Simulation summary

formula; space group; theory; result
orthorhombic YMgCo₂Ni₂; Imm2; DFT (r2SCAN); "field gradient Vzz (Y) 0.98 ×10²¹ V/m²; field gradient's asymmetry (Y) 0.75; field gradient Vzz (Mg) -0.03 ×10²¹ V/m²; field gradient Vzz (Co) -3.43 ×10²¹ V/m²; field gradient's asymmetry (Co) 0.59; quadrupole coupling size (Co) 34.9 MHz"
rhombohedral AuSn₂S; R3̄m; DFT (r2SCAN); "shear modulus 23.6 GPa; Young's modulus 63.2 GPa; Poisson ratio 0.34; density 8.46 g/cm³; hydrostatic bulk modulus 63.9 GPa; universal anisotropy index 1.8"
Mo3Ru; Pm-3n; DFT (r2SCAN); "reflectance (450 nm) 65 %; reflectance (550 nm) 67 %; reflectance (633 nm) 69 %; reflectance (650 nm) 69 %"
CaY2Cu2; P4/mbm; DFT (r2SCAN); states at the Fermi level 1.11 per eV per atom
orthorhombic ordered Hf₀.₁₈₇₅Zr₀.₈₁₂₅; Amm2; DFT (r2SCAN); "electrons per atom (filled shells, Hf 5d) 3.0; band centre from the Fermi level (filled shells, Hf 5d) -1.64 eV; electrons per atom (filled shells, Zr 4d) 3.1; band centre from the Fermi level (filled shells, Zr 4d) -1.59 eV"
Ti2VSn; Ama2; DFT (r2SCAN); states at Fermi level with spin-orbit coupling 0.74 per eV per atom
orthorhombic Sc₄BiSbN; Cmcm; DFT (r2SCAN); energy of formation -1.19 eV/atom
rhombohedral Li₂TlSbBr₆; R3̄; r2SCAN+rVV10; "highest NQR line (Sb) 2.73 MHz; field gradient Vzz (Br) 21.3 ×10²¹ V/m²; field gradient's asymmetry (Br) 0.17; quadrupole coupling size (Br) 159 MHz; highest NQR line (Br) 79.9 MHz"
monoclinic NdCuS₂; P2₁/c; DFT (r2SCAN); "electron mass (along b) 0.37 m_e; electron mass (at 19° from [101]) 0.38 m_e; electron mass (at 20° from a) 1.2 m_e"
orthorhombic MgFeZn; Imma; DFT (r2SCAN); "states at the Fermi level per eV per atom of its element (Fe 3d) 0.81; states at the Fermi level per eV per atom of its element (Zn 3d) 0.012"
cubic MgIr₇; Fm3̄m; DFT (r2SCAN); field gradient Vzz (Mg) 0.00 ×10²¹ V/m²
TiTaInC; P-6m2; DFT (r2SCAN); states at the Fermi level 0.35 per eV per atom